Computed values

Q: What does HSE06 hybrid DFT give for MgY2O4 in Cmce?
A: The volume per atom is 12.2 Å3/atom.

Q: What does GGA-PBEsol give for Cs2Rb2KCuSb2 in R-3m?
A: The volume per atom is 39.6 Å3/atom.